Calculations on Bi diffusion by exchange with a vacancy in Ti2CN (space group I4_1/amd, No. 141) (ordered-alloy cell, substitutional defect at Ti as a complex with a Ti monovacancy) with PBEsol on r2SCAN geometries (remark: the same calculation in r2SCAN missed its lab check; diffusion in real samples may be far faster) yield an activation energy of diffusion with equilibrium vacancies, referenced to bulk Ti of 9.97 eV.

With RPBE on rescaled r2SCAN geometries, we obtain for interstitial Cl (Cl(i)) diffusion in RhSi (space group Pnma, No. 62) (resting state: Cl_Si + kicked-out Si) (remark: not checked against measurements; the small cell strains the saddle, raising its energy; one hop wasn't confirmed by a DFT saddle, so a barrier may be higher) a diffusion barrier along [010] without ZPE correction of 1.04 eV and a diffusion barrier along [010] with r2SCAN zero-point correction of 1.03 eV.

Calculations on the surface reaction Si2H6* → SiH3SiH2* + H* over CoSi(100) (Co/Si termination) at an iPr-dad coverage of 0.6 per nm² (1.56 nm² cell, iPr-dad: 1,4-diisopropyl-1,4-diazabutadiene) with harmonic transition-state theory on RPBE//rev-vdW-DF2 yield a log10 k_b (s⁻¹ per site, unit coverages) at 300 °C of 7.0 and a log10 of the probability of reaction per impinging gas molecule at 300 °C, provided the layer does not block it of 0.0.

With r2SCAN, we obtain for a metal with a share of the trapped electrons at an O vacancy (charge 0) in amorphous indium gallium oxide with an atomic In:Ga ratio of 1:1 (remark: such values missed their lab check, which had only other elements; a learned potential made the glass; some sites may ionize in a larger cell; some sites aren't minima in HSE06; some sites include a lasting rearrangement of the glass) a mean absolute nuclear quadrupole coupling constant C_Q of indium-115 across 31 sites where that atom is indium of 255 MHz, a smallest ¹¹⁵In NMR quadrupolar coupling magnitude C_Q among 31 sites where the atom in question is indium of 46 MHz, a ¹¹⁵In C_Q magnitude (max. of 31 In sites) of 406 MHz, a site-to-site variation in the absolute ¹¹⁵In quadrupole coupling constant C_Q (1σ, 31 indium sites) of 83 MHz, a mean absolute ¹¹⁵In NQCC (C_Q) for the 4 sites with 3 O in the first coordination shell of 280 MHz and a mean absolute ¹¹⁵In NQCC (C_Q) for the 20 sites with 4 O in the first coordination shell of 268 MHz.

With harmonic transition-state theory on optB88-vdW//rev-vdW-DF2, we obtain for the NiSi(010) surface step SiHI3(ad) → SiI3(ad) + H(ad) (Ni/Si-terminated, cell edges b < a < c) (remark: the same calculation in rev-vdW-DF2 missed its lab check on barriers; an adsorbate has partly split; no saddle was found on the path; a reactant or product has no intact minimum) a log10 k_b (s⁻¹ per site, unit coverages) at 300 °C of 9.8.

With r2SCAN+rVV10, we obtain for the etch step XeF2(g) → F (on 1 C) + XeF (on 1 C) (XeF2 breaking its Xe-F bond) on symmetric-dimer (2×1) reconstruction of bare diamond(100) (cell area 1.01 nm²) (remark: r2SCAN+rVV10's magnetism here may be an artefact) a change Δp in the outward component of the cell's electric dipole moment from the starting surface to the activated complex of -0.21 e Å, a Hirshfeld charge of the reacting C in the TS of 0.03 e, a Hirshfeld charge of the reacting Xe in the TS of 0.49 e, a Hirshfeld charge of the reacting F in the TS of -0.24 e and an outward dipole moment of the cell with the products adsorbed, relative to the unreacted surface of -0.64 e Å.

With r2SCAN, we obtain for an O atom (bonded to 3 Ga; 2.66 Å from the defect) at interstitial H (charge -1; as a hydroxyl; nearest metals Ga at 2.4 Å, Ga at 2.6 Å, Ga at 2.7 Å, Zn at 3.0 Å and Ga at 3.2 Å) in amorphous gallium zinc oxide with an atomic Ga:Zn ratio of 5:1 (remark: not checked against measurements; a learned potential made the glass; metals trap two of the electrons; without the cell's charged background, about 0.2 eV higher per unit of positive charge; with the core hole its sign may differ) an O 1s binding energy shift without final-state effects, relative to the O average in the defect-free film of -0.39 eV and a change in the atom's initial-state O 1s binding energy on introducing the defect of -0.27 eV.

Calculations on Ta migration by the vacancy mechanism in V2N (space group P-31m) (on V's site, paired with a vacancy of V) with PBEsol on r2SCAN geometries (remark: the same calculation in r2SCAN missed its lab check) yield an activation energy of diffusion at a fixed vacancy concentration of 2.67 eV.

With r2SCAN, we obtain for a Ba–C defect pair (BaHf–CO) in monoclinic HfO2 (space group P2_1/c, No. 14) (O site (3 × Hf, 2.04–2.14 Å), q = +2) a Bader effective charge of an individual O atom at a distance of 5.3 Å from the defect center of -1.32 e.

With r2SCAN molecular dynamics, we obtain for the recoil ejection of O from the surface of bare Al2O3(0001) in the α phase (kick 50° from the outward normal at a random open azimuth to the O atom with 3 O-Al bonds to the surface, 0.14 Å below the highest atom, 1.37 nm² cell at 0 K, single trajectory after a 15.08 eV recoil) an O kinetic energy perpendicular to the surface at 52.49 fs of 2.31 eV, an O kinetic energy perpendicular to the surface at 61.26 fs of 2.10 eV and an O kinetic energy perpendicular to the surface at 71.9 fs of 1.94 eV.

Calculations on the aqueous cleavage of the Ga-O bond of [Ga(OH)3-OSi(OH)3]⁻ (a cluster model of a silicate of Ga) by HF (3 further explicit waters, etchant at 1 mol/L, an alternative to the lowest path found, a path on which the metal first binds the new group) with LC-ωPBE-D3(BJ)/SMD//B3LYP-D4 (remark: this method missed its lab check; the metal has fewer neighbors than in many solids, so may react far more easily than its film; the metal may hold too few waters; ωB97M-V's barriers on metals are below measured ones; forms with a further bridge, which can be much lower, were left out) yield a Gibbs free energy of activation ΔG‡ at 25 °C for the greatest climb from the reactants or any previously reached minimum of 60.3 kJ/mol.

With ωB97M-V//ωB97X-D3(BJ), we obtain for the gas-phase dissociative ionization e⁻ + Ni(allyl)(hfac) → Ni(hfac) + allyl⁺ + 2 e⁻ (hfac: hexafluoroacetylacetonato) (remark: not checked against measurements) a thermochemical threshold E_th(0 K) of 10.44 eV.